Crystal; Symmetry; Case; Functional; Remark; Spin-up minus spin-down electron count in the atom's Voronoi cell [electrons]
monoclinic HfO2; P21/c; N on O's site next to Zr on Hf's site, charge 0, spin 1/2, on the O site with 3 Hf at a mean 2.08 Å, about C1 symmetry, nucleus: Hf with 6 O at 2.04 to 2.23 Å and 1 N at 2.10 Å, 2.1 Å from the atom with the most spin; PBEsol on HSE06 geometries; this charge is never the stable one; -0.001
4H-SiC; -; complex formed by a chlorine atom occupying a carbon lattice site and a vanadium atom occupying a silicon lattice site, 4H polytype, charge +1, spin 3/2, on the quasi-cubic site of C and the quasi-cubic site of Si, about Cs symmetry, nucleus: V with 4 C at 1.98 to 2.43 Å and 1 Cl at 2.35 Å, part of the defect and with the most spin; r2SCAN on HSE06 geometries; -; 1.740